r²SCAN run on Y₂CF₂, (11-20) thin film, about 7 Å thick (on the ordered crystal's own axes), with Lu for the outermost Y finished: ionization energy = 3.43 eV
HSE run on Ba₆CaMg [I4/mmm], (100)-oriented surface, 9.5 Å film finished: calculated band gap = 0.00 eV
GGA-PBEsol run on Sc₂Zr₃N₄ [P-3m1] (remark: without LO-TO splitting) finished: top optical phonon = 562 cm-1
HSE run on Ga5N2P3 [Imm2], (100) surface, 3.6 Å film finished: surface energy = 0.55 J/m2
r2SCAN+D3(BJ) run on Sb₂S₃ (antimony trisulfide) [P-1], substitutional Ge on the Sb site (Ge_Sb) (site 3 of 4), 1 in 16 finished: lattice constant a = 6.164 Å, lattice constant b = 8.894 Å, lattice constant c = 10.70 Å, mean distance from the doped site to its 3 nearest neighbours = 2.286 Å, change in volume per atom = -1.049 %
vdW-DF run on GaSe [P-6m2], Mg substituting for Ga (site 1 of 2), 1 in 16 (remark: doubtful: it includes the strain energy of another functional's geometry) finished: substitution energy = -0.13 eV
GFN1-xTB (tight binding) run on In₆GaN₇ [R-3] finished: shear modulus (Hill average) = 71.56 GPa, Young's modulus (Hill average) = 179.5 GPa, elastic constant C11 = 211.5 GPa, elastic constant C12 = 66.86 GPa, elastic constant C13 = 86.49 GPa, elastic constant C33 = 193.5 GPa
r²SCAN run on In₃AsSb₂ [Cm], substitutional Te on the Sb site (Te_Sb) (next to 5 In and 1 Sb), 1 in 8 finished: density of states within about 0.4 eV of the Fermi level = 0.324 states/eV per atom
PET-OMat-S (machine-learned potential) run on HfTa₂WC₄ [R3m] finished: elastic constant C44 = 221.8 GPa, Poisson's ratio (Hill average) = 0.249
GGA-PBEsol run on ScNi₂Cu₄ [I4/mmm], (101)-oriented surface, 3.7 Å film finished: surface energy = 2.04 J/m2
r²SCAN run on Fe₆Co₂N [I4/mmm], (101)-oriented surface, 4.1 Å film finished: net moment = 2.43 μB/atom
v2-sregTM run on RuPtP, (110) thin film, about 8 Å thick, with Ni for the outermost Pt finished: density of states within about 0.2 eV of the Fermi level = 0.579 states/eV per atom
HSE run on Ag2Zn5Al [I4/mmm], neutral Zn vacancy (next to 4 Ag and 8 Zn), 32-atom cell finished: density of states within about 0.4 eV of the Fermi level = 0.252 states/eV per atom
GGA-PBEsol run on Ti3V3Pb2O [P1] finished: density of states within about 0.4 eV of the Fermi level = 0.771 states/eV per atom, energy of mixing from Ti6Pb2O and V6Pb2O in the P-3m1 structure = -15.29 meV/atom
SOGGA run on Sr₂AsBr [I4₁/amd] finished: energy of formation = -1.59 eV/atom
MACE-MPA-0 (machine-learned potential) run on K₂Y₂Si₂SeS₇ [P1] finished: transverse speed of sound in a polycrystal = 2.134 km/s, elastic Debye temperature = 238.5 K
r2SCAN0 run on Zr₃Ni₄Bi₂Sb₂ [I-42m] finished: calculated band gap = 1.38 eV
r²SCAN run on InAl5P6 [C222], neutral P-on-Al antisite (site 2 of 3), 24-atom cell (remark: doubtful) finished: net spin moment of the cell = 0.253 μB, largest spin moment on one atom = 0.032 μB
r²SCAN run on MgZn₅SSe₅ [Pm], neutral vacant Se site (Va_Se) (site 2 of 5), 24-atom cell, from the pure elements (remark: doubtful: it includes the strain energy of another functional's geometry) finished: defect formation energy = 4.04 eV
GGA-PBEsol run on K₃BP₂ [C2/c], neutral Ar interstitial defect (Arᵢ), 24-atom cell, from the pure elements finished: defect formation energy = 1.06 eV
PBEsol+DMFT run on LiBa₄Ru₃O₁₂ [Im-3m] (remark: not the ground state) finished: largest lasting moment of a d shell in the paramagnet = 1.502 μB, largest instantaneous moment of a d shell = 2.098 μB
HSE run on Sr₂Al₃ [Cmcm] finished: calculated band gap = 0.00 eV
HSE12 run on AgHg₂BSe₄ [I-4], (100)-oriented surface, 8.6 Å film finished: electron affinity = 3.89 eV
HSE run on ScInGaN3 [Cm], neutral Ga interstitial, 36-atom cell finished: calculated gap between filled and empty levels = 0.000 eV
r²SCAN run on Ti₅In₂N₃ [R-3m], substitutional Tl on the In site (Tl_In), 1 in 8 finished: substitution energy = 0.62 eV
GGA-PBEsol run on TiPdNiAl [F-43m] finished: lowest optical phonon at the zone centre (negative if imaginary) = 85.70 cm⁻¹
HSE run on ScCrO₃ (scandium chromite) [Pnma], neutral vacant Cr site (Va_Cr), 40-atom cell, from the pure elements (remark: not the ground state; doubtful: it includes the strain energy of another functional's geometry) finished: defect formation energy = 7.75 eV
r²SCAN run on Hf₂Ti₂GeSi₇ [C2], substitutional Al on the Ge site (Al_Ge), 1 in 4 finished: density of states within about 0.4 eV of the Fermi level = 0.329 states/eV per atom
LDA run on Pb₂Cd₂SnSe₅ [R-3m], (11-20)-oriented surface, 4.2 Å film finished: calculated smallest direct gap = 1.379 eV
HSE run on K₃NbO₂S₂ [Fmm2], (110)-oriented surface, 6.9 Å film finished: ionization energy = 5.83 eV
r2SCAN+D3(BJ) run on BaTiV2O8 [P-3m1] finished: calculated smallest direct gap = 2.683 eV
r2SCAN+D3(BJ) run on Nb₃Te₂ [I4/mmm], substitutional S on the Te site (S_Te), 1 in 10 finished: density of states within about 0.4 eV of the Fermi level = 0.519 states/eV per atom